With r2SCAN, we obtain for trigonal LaCuZnAs2 (P3m1) an in-plane (ab) electron effective mass of 0.44 mₑ and an electron effective mass along the c axis of 0.26 mₑ.
Calculations on orthorhombic CsLa2CuTeS3 (Cmcm) with r2SCAN+rVV10 yield an electron effective mass m_e* along the a direction of 0.30 mₑ, an electron effective mass along b of 0.77 mₑ and an electron effective mass along the c axis of 1.6 mₑ.
With r2SCAN+rVV10, we obtain for C12H11N3O4 (P21) an electron effective mass along b of 1.4 mₑ and an electron m* at 9° relative to the a axis of 24 mₑ.
Calculations on monoclinic SrV2TeO8 (C2/m) with r2SCAN yield an electron effective mass along b of 0.71 mₑ, an electron m* at 2° relative to the a axis of 1.2 mₑ and an effective electron mass at 2° to the ab-plane normal of 5.3 mₑ.
With r2SCAN+U, we obtain for orthorhombic KSrCrO4 (Pnma) an electron effective mass along b of 2.5 mₑ, an electron effective mass along the c axis of 10 mₑ and an electron effective mass m_e* along the a direction of 10 mₑ.
With r2SCAN+U, we obtain for monoclinic La2NiPtO6 (C2/m) an electron effective mass along b of 1.6 mₑ, an effective electron mass at 3° to the ab-plane normal of 1.7 mₑ and an electron m* at 3° relative to the a axis of 2.4 mₑ.
Calculations on C12H12NaO12Tb (C2221) with r2SCAN+rVV10 yield an electron effective mass along the c axis of 1.9 mₑ and an electron effective mass m_e* along the a direction of 3.2 mₑ.
With r2SCAN+rVV10, we obtain for C14H15N5S2 (P-1) an electron mass 21° off the [110] direction of 5.0 mₑ, an electron m* at 18° relative to the a axis of 14 mₑ and an effective electron mass at 4° to the ab-plane normal of 45 mₑ.